Simulation summary

r²SCAN gives Ta2Ru4NiPt (space group P4/mmm) an enthalpy of formation of -0.38 eV atom⁻¹.
GGA-PBEsol predicts that ScPd4ZnGa2 (space group I-4m2) has an enthalpy of formation of -0.74 eV atom⁻¹.
r²SCAN predicts that NaLiPb2S3 (space group Cm) has an enthalpy of formation of -0.96 eV atom⁻¹.
r²SCAN predicts that UV2O6 (space group C2/m) has an enthalpy of formation of -3.07 eV atom⁻¹.
GGA-PBEsol predicts that Zn2CdSe3 (space group Cmc21) has an enthalpy of formation of -0.63 eV atom⁻¹.
TM predicts that C20H28S4 (space group P-1) (remark: doubtful: it includes the strain energy of another functional's geometry) has an enthalpy of formation of -0.11 eV atom⁻¹.
PET-OMAD-S (machine-learned potential) gives CuBSSe (space group Cc) an enthalpy of formation of -0.28 eV atom⁻¹.
PBEsol+D3 gives C28F14O6 (space group P21/c) (remark: doubtful: it includes the strain energy of another functional's geometry) an enthalpy of formation of -0.61 eV atom⁻¹.